First-principles data

Compound & Case & Functional & Remark & Diffusion activation energy E$_D$ [eV] \\
\hline
one additional F atom incorporated in an amorphous Ru$_{70}$Ta$_{30}$ matrix & in one cell, at the highest saddle of the easiest endless path, with nearby atoms Ru 2.10, Ru 2.19, Ru 2.40, Ta 2.45, Ta 2.46, Ru 2.54 Å away, without zero-point energy & DFT-r2SCAN & not checked against measurements; a most stable site has a host atom moved to another place, and a lower one may have been missed; for H in metallic glasses such barriers are mostly above the measured ones; a learned potential made the glass & 2.16 \\
an extra He atom in amorphous Ti35Si22N43 & mean over cells, without zero-point energy & DFT-r2SCAN & not checked against measurements; the glass itself settled at a site, which makes this unsure; a most stable site has a host atom moved to another place, and a lower one may have been missed; a lowest site has an imaginary mode, so a lower one may exist; for H in metallic glasses such barriers are mostly above the measured ones; a learned potential made the glass & 2.35 \\
one additional Br atom incorporated in an amorphous Ta$_2$N matrix & in one cell, at the highest saddle of the easiest endless path, with nearby atoms Ta 2.47, Ta 2.51, Ta 2.52, Ta 2.56, Ta 2.58, Ta 2.76 Å away, without zero-point energy & DFT-r2SCAN & not checked against measurements; a site's energy may be too low, if the glass itself settled; a most stable site has a host atom moved to another place, and a lower one may have been missed; for H in metallic glasses such barriers are mostly above the measured ones; a learned potential made the glass & 4.66 \\
one additional B atom incorporated in an amorphous Al$_{60}$Ti$_{40}$ matrix & in one cell, at the highest saddle of the easiest endless path, with nearby atoms Al 2.13, Al 2.18, Ti 2.23, Ti 2.46, Ti 2.55, Ti 2.58 Å away, without zero-point energy & PBEsol on rescaled r²SCAN geometries & not checked against measurements; a site's energy may be too low, if the glass itself settled; a most stable site has a host atom moved to another place, and a lower one may have been missed; a learned potential made the glass & 2.28 \\
one additional O atom incorporated in an amorphous Ni$_{50}$Zr$_{50}$ matrix & one cell, migration-limiting saddle on the easiest endless route, neighbours Ni 1.92 Å, Zr 2.06 Å, Zr 2.10 Å, Zr 2.17 Å, zero-point energy not included & RPBE on rescaled r²SCAN geometries & not checked against measurements; a site's energy may be too low, if the glass itself settled; a most stable site has a host atom moved to another place, and a lower one may have been missed; for H in metallic glasses such barriers are mostly above the measured ones; a learned potential made the glass & 1.68 \\